Computed values

## 4H-SiC (space group P6₃mc, No. 186), complex formed by substitutional Al on the Si site and substitutional O on the C site (AlSi–OC)
HSE06 results
remark: shallow levels aren't counted
highest stable charge: 1 e
lowest stable charge: -1 e

## monoclinic ZrO₂ (space group P2₁/c, No. 14), complex formed by substitutional Hf on the Zr site and substitutional Ti on the Zr site (HfZr–TiZr)
HSE06 results
remark: shallow levels aren't counted
highest stable charge: 1 e
lowest stable charge: -2 e

## w-AlN, complex formed by substitutional Ca on the Al site and substitutional Ge on the Al site (CaAl–GeAl)
HSE06 results
remark: shallow levels aren't counted
highest stable charge: 2 e
lowest stable charge: -2 e

## ferroelectric orthorhombic HfO₂, complex formed by substitutional Si on the Hf site and an O self-interstitial (Si_Hf–Oᵢ)
HSE06 results
remark: shallow levels aren't counted
highest stable charge: 2 e